Calculated properties

Calculations on Fm-3m Pd(111) on P4/mbm Hf3Ge2(100), fit 3 with r2SCAN+rVV10 yield a work of separation (WoS) of 4.83 J/m², a closest atomic contact across the interface of 2.41 Å and a contact potential difference of 1.79 eV.